Crystal  Space group  Case  Method  Result
Mg4Cu2Zn(0001) slab  R-3m, No. 166  thickness t = 7.0 Å  HSEsol  workfunction 3.5 eV
CsAuSe3(001) slab  C2/c, No. 15  thickness t = 3.5 Å  DFT-HSE06  calculated Eg^dir 2.867 eV
Mg3SiGe  Pmc2_1, No. 26  -  TM  formation energy per atom -0.1 eV/atom
Zr6B2CS3(100) slab  C2/m, No. 12  thickness t = 15.0 Å  DFT-r2SCAN  density of states N(E) averaged over approximately EF ± 0.2 eV 0.281 states/eV per atom
Mg3CdZn2S6  Cm, No. 8  Al_Mg defect (site 1 of 3), 1 out of 9  DFT-HSE06  calculated largest gap near EF 3.115 eV; calculated energy gap between occupied and unoccupied states 0.000 eV
K2SCl4Br2(101) slab  I4/m, No. 87  thickness t = 11.3 Å  DFT-PBEsol  calculated band-gap energy 1.9 eV
Ni2PO5  Fddd, No. 70  -  vdW-DF-cx  density of states N(E) averaged over approximately EF ± 0.4 eV 0.277 states/eV per atom; highest spin moment of any atom 1.195 μB
Li2Ta3N5  C2/m, No. 12  Nb_Ta defect (site 2 of 3), Nb doping level: 16.7%  DFT-PBEsol  density of states N(E) averaged over approximately EF ± 0.4 eV 0.166 states/eV per atom
FeCo8(100) slab  I4/mmm, No. 139  thickness t = 3.7 Å  DFT-PBEsol  density of states N(E) averaged over approximately EF ± 0.2 eV 1.561 states/eV per atom; spin polarization around the Fermi energy -76.02 %; highest spin moment of any atom 2.403 μB
RhAl3(11-20) slab  P6_3/mmc, No. 194  thickness t = 8.5 Å  DFT-r2SCAN  workfunction 4.6 eV
MgZr3C2  P6_3/mmc, No. 194  B_C defect, 1 out of 12  DFT (LDA)  density of states N(E) averaged over approximately EF ± 0.4 eV 0.596 states/eV per atom
Ti3Au5(110) slab  P4/mmm, No. 123  thickness t = 4.8 Å  HISS  magnetization M 0.7 μB/atom